Computed values

phonons alone in PBEsol, at 300 K run on monoclinic Lu2CoGe6 (C2/m) finished: electronic mean free path ℓ at T = 300 K = 5.0 nm
phonons alone in r²SCAN, at 300 K run on cubic La3AlO (Pm-3m) finished: electronic mean free path ℓ at T = 300 K = 7.9 nm, phonon-limited electrical resistivity at 300 K = 24.58 uOhm cm
phonons alone in PBEsol, at 300 K run on tetragonal ZrNbTc (I4mm) finished: electronic mean free path ℓ at T = 300 K = 10.0 nm
phonons alone in PBEsol, at 300 K run on Ti3AlC2 MAX phase finished: electronic mean free path ℓ at T = 300 K = 12.1 nm
phonons alone in PBEsol, at 300 K run on Ti3Ru4Si (P4/mmm) finished: electronic mean free path ℓ at T = 300 K = 33.9 nm
the Boltzmann equation for a metal (on r²SCAN's electron-phonon coupling, with PBEsol's spin-orbit correction) run on hexagonal Hf2CAs (P63/mmc) finished: electronic mean free path ℓ at T = 300 K = 4.2 nm, phonon-limited electrical resistivity at 300 K = 34.45 uOhm cm, r2SCAN resistivity of a square wire of width 8 nm at 300 K, including any spin-orbit correction = 35.4 uOhm cm, electron Drude lifetime τ_D at T = 300 K from r2SCAN, with spin–orbit correction if any = 7.4 fs, resistivity anisotropy ρ_max/ρ_min (r2SCAN, with any spin-orbit correction) = 3.96, r2SCAN electron-phonon resistivity at 300 K in the lowest-resistivity direction, including any SOC correction = 25.86 uOhm cm
the Boltzmann equation for a metal (on r²SCAN's electron-phonon coupling, with PBEsol's spin-orbit correction) run on antiperovskite La3PbC finished: electronic mean free path ℓ at T = 300 K = 2.8 nm, phonon-limited electrical resistivity at 300 K = 99.81 uOhm cm, r2SCAN resistivity of a square wire of width 8 nm at 300 K, including any spin-orbit correction = 123.4 uOhm cm, electron Drude lifetime τ_D at T = 300 K from r2SCAN, with spin–orbit correction if any = 5.8 fs, resistivity anisotropy ρ_max/ρ_min (r2SCAN, with any spin-orbit correction) = 1.00, r2SCAN electron-phonon resistivity at 300 K in the lowest-resistivity direction, including any SOC correction = 99.81 uOhm cm
phonons alone in PBEsol, at 300 K run on tetragonal Zr4N5 (I4/m) finished: electronic mean free path ℓ at T = 300 K = 4.7 nm